[r²SCAN] amorphous GaZnO_x (Ga/Zn = 2/1), Ga atom (neighbours O at 1.84, 1.85, 1.86, 1.99 and 2.16 Å; nearest metal Zn at 2.98 Å; 4.64 Å from the defect) at an O vacancy (charge +1; the missing O was bonded to 3 Ga; nearest metals Ga at 1.6 Å, Ga at 2.1 Å, Ga at 2.2 Å, Ga at 3.1 Å and Zn at 3.3 Å) (remark: not checked against measurements; a learned potential made the glass; this method's Ga and In couplings were 30 to 70% too small in two measured radicals; the isotropic part lacks core polarization; this form is never the stable one in HSE06): isotropic hyperfine parameter for ⁶⁹Ga = 33.5 MHz, ⁶⁹Ga hyperfine tensor eigenvalue closest to zero = 31.1 MHz, ⁶⁹Ga HFC tensor principal value of intermediate magnitude = 31.6 MHz, ⁶⁹Ga HFC tensor principal value of greatest magnitude = 37.7 MHz
[HSE06 on r2SCAN geometries] amorphous In-Ga-Zn-O (In:Ga:Zn = 3:1:2), Ga atom (neighbours O at 1.85, 1.87 and 1.89 Å; nearest metal Zn at 2.89 Å; 1.78 Å from the defect) with the most spin in its sphere at an O vacancy with one H 3.6 Å away (charge 0; as H on metal; the missing O was bonded to 3 In and 1 Ga; the metals nearest to the vacant site are Zn at 1.7 Å, Ga at 1.8 Å, In at 2.5 Å, Zn at 2.9 Å and Zn at 3.5 Å) (remark: not checked against measurements; a learned potential made the glass; this method's Ga and In couplings were 30 to 70% too small in two measured radicals; the isotropic part lacks core polarization; this form is never the stable one in HSE06): isotropic hyperfine parameter for ⁶⁹Ga = 1611 MHz, ⁶⁹Ga hyperfine tensor eigenvalue closest to zero = 1545 MHz, ⁶⁹Ga HFC tensor principal value of intermediate magnitude = 1546 MHz, ⁶⁹Ga HFC tensor principal value of greatest magnitude = 1742 MHz